Calculated properties

Compound; Symmetry; System; Theory; Remark; Result
alpha-Al2O3; R-3c; Ga on Al's site next to Ge on Al's site, charge 0, spin 1/2, about C3 symmetry, nucleus: Ga with 6 O at 1.90 to 2.05 Å, part of the defect, 2.79 Å from the atom with the most spin; r2SCAN on HSE06 geometries; this charge is never the stable one; "⁶⁹Ga quadrupole coupling constant 11.5 MHz; spin-up minus spin-down electron count in the atom's Voronoi cell -0.002 electrons"
ferroelectric lithium niobate; R3c, No. 161; Nb-site In; HSE06; this charge state isn't settled; "distance between In and its nearest neighbor O in the 0 charge state 2.06 Å; off-center distance of the In dopant, charge state 0 0.10 Å"
tantalum nitride; P6̄2m, No. 189; Mg diffusion by exchange with a vacancy, substituting for Ta, as a complex with a vacant Ta site; RPBE on r2SCAN geometries; "the same calculation in r2SCAN missed its lab check; may not be converged with the cell's size"; activation energy of diffusion at a fixed vacancy concentration 4.16 eV
(100) surface of Si₀.₅Ge₀.₅ whose dimers each carry OH on silicon and H on germanium, on alternate sides of the row; -; etch step (*GeH)(*Si)2Si(OH) + H2O(g) + H2O(g) → (*GeH)(*Si)Si(OH)2 + *SiH + H2O(g) (H2O breaking the Si-Si back bond, with a second H2O as the proton's relay), initial coordination shell of Si: O at 1.66 Å, two Si at 2.35 and 2.36 Å, Ge at 2.47 Å, rupture of the 2.36 Å bond, supercell area 1.22 nm²; rev-vdW-DF2//r2SCAN+rVV10; "r2SCAN+rVV10 missed its lab check on barriers; one random arrangement of the alloy"; "reaction barrier measured from the adsorbed initial state 1.76 eV; energy of the transition state with respect to the infinitely separated reactants 0.48 eV; reverse activation energy relative to the adsorbed products 1.63 eV"
cation-codoped polar orthorhombic Hf₀.₅Zr₀.₅O₂ containing Sc (9.38% of cation sites) and V (9.38% of cation sites); -; 0 GPa, one Hf₁₃Zr₁₃Sc₃V₃O₆₄ quasirandom supercell, spatially uniform +P to −P switching, cross-plane oxygen motion through Pbcm; r2SCAN+rVV10; "this method missed its lab check; real films switch at far lower fields"; "E_c,int from the path's maximum slope, forward direction 13.3 MV/cm; intrinsic coercive field from the maximum slope of the switching path, backward 9.9 MV/cm"
complexation equilibrium [Ni(C₅H₇O₂)(H₂O)₄]⁺ + C₅H₇O₂⁻ ⇄ [Ni(C₅H₇O₂)₂(H₂O)₂] + 2 H₂O in water; -; ligand, in any protonation state: acetylacetonate; ωB97M-V/SMD//B3LYP-D4 with 12 explicit outer waters; "this method missed its lab check; the method's mean absolute error on like measurements is 2.5 log units"; "log stability constant (log₁₀ K) at 25 °C 7.5; standard free energy of reaction (ΔG°_r, 25 °C) -43.1 kJ/mol"
Si; Fd-3m; Bi on Si's site at the 90° Shockley partial, Burgers vector 1/6⟨112⟩, line along ⟨110⟩, glide plane (111), core structure: glide set, with the single-period reconstruction, one defect per 15.4 Å of line; r²SCAN; this method missed its lab check; "defect–dislocation interaction energy, attraction counted as positive, Fermi energy 0.08 eV above the valence band edge 0.48 eV; defect–dislocation interaction energy, attraction counted as positive, Fermi energy 0.59 eV above the valence band edge 0.52 eV"
α-cristobalite SiO₂(101) surface with 4.9 OCH₃ groups per nm²; -; "C atom (in CH3; bonded to 3 H, and to C of the surface) of reacted InMe3 (split into C2H6In (on O) and C2H6 (with CH3 from the slab, with no bond to the surface)), 0.61 nm⁻² coverage"; r2SCAN ΔSCF on r2SCAN+rVV10 geometries; "its lab check passed, but had no case like this; other products may be lower"; C 1s binding energy (referenced to the vacuum level of the adsorbate-free surface, calibrated to one measured line) 289.69 eV
galena (lead sulfide); Fm3̄m, No. 225; Cl in an interstitial position; HSE06; -; distance between Cl and its nearest neighbor Pb in the -1 charge state 2.79 Å
monoclinic ZrO2; P21/c; N on O's site next to N on O's site, charge +3, spin 1/2, on the O site with 3 Zr at a mean 2.09 Å and the O site with 3 Zr at a mean 2.09 Å, about C1 symmetry, nucleus: O with 4 Zr at 2.13 to 2.33 Å, 2.83 Å from the atom with the most spin; r2SCAN on HSE06 geometries; in a test radical the isotropic part was over 25% off the all-electron value; "isotropic ¹⁷O HFCC -3.54 MHz; axial component of the ¹⁷O hyperfine tensor, (A∥ − A_iso)/2 -2.47 MHz"
amorphous gallium zinc oxide with an atomic Ga:Zn ratio of 2:1; -; Ga atom (bonded to 5 O at 1.85 to 2.11 Å), defect-free quenched configuration #5; r2SCAN with semicore states; "such values missed their lab check; a learned potential made the glass"; nuclear quadrupole coupling constant C_Q of ⁷¹Ga -22.8 MHz
short-circuited Ni(111)/wurtzite Al₀.₆₇Sc₀.₃₃N(0001)/Ni(111) capacitor; -; 8-cation-layer monodomain film, zigzag-chain ordering of the minority cation, abrupt interfaces, face-centered cubic nickel strained to match; r2SCAN+rVV10; not checked against measurements; fraction of the bulk out-of-plane polarization retained at the center of the film 101 %
rhombohedral lanthanum aluminate; -; O monovacancy complexed with La-site Ca, ground-state structure at each charge state q; HSE06; "rough, as the host's stress is far from linear; the pair may not be bound; not checked against measurements"; "Ω_rel for q = -1 with E_F at the valence-band maximum -3.1 Å³; charge-state -1 relaxation volume, Fermi level pinned to the conduction band edge -1.6 Å³; slope of defect formation energy vs. (001) biaxial tensile strain, charge state -1, Fermi level at VBM 75 meV/%; rate of change of the formation energy with uniaxial-stress tensile strain along [100], q = -1, Fermi energy at the valence band edge, lowest value over orientations -31 meV/%; maximum strain derivative of the defect formation energy over orientations, uniaxial tension along [100], charge state -1, Fermi level at the VBM 40 meV/%"
β-Ga₂O₃ (010) surface without adsorbates; -; "C atom (in C2H5; bonded to 3 H and C) of reacted GaEt3 (split into C4H10Ga (on O) and C2H5 (on Ga)), 0.73 nm⁻² coverage"; r2SCAN+rVV10; "the surface is metastable, as it has a lower form; other products may be lower"; "shortest C–H bond 1.09 Å; d_max(C–H) 1.11 Å; r(C-C) 1.53 Å; z coordinate relative to the highest non-hydrogen atom of the slab without adsorbate 2.0 Å"
hexagonal La2O3; P-3m1; Y on La's site next to Zr on La's site, charge +1, on the O site with 4 La at 2.37 to 2.45 Å, atom: O with 1 Zr at 2.18 Å, 1 Y at 2.52 Å and 4 La at 2.67 to 3.23 Å, 2.2 Å from the defect; HSE06 ΔSCF on r2SCAN geometries; such values missed their lab check; "O 1s XPS chemical shift vs. the equivalent site in the defect-free crystal 0.52 eV; O 1s binding energy minus its site-averaged value in the defect-free lattice 0.26 eV"
gaseous SOBr2; -; name: thionyl bromide; binary-encounter-Bethe (BEB) theory on G0W0 levels//ωB97X-D3(BJ); not checked against measurements; "total ionization cross section at an incident electron energy of 12 eV 0.421 Å²; total ionization cross section at an incident electron energy of 15 eV 2.25 Å²; total ionization cross section at an incident electron energy of 20 eV 5.24 Å²; total ionization cross section at an incident electron energy of 30 eV 9.24 Å²; total ionization cross section at an incident electron energy of 50 eV 12.3 Å²; total ionization cross section at an incident electron energy of 70 eV 12.8 Å²"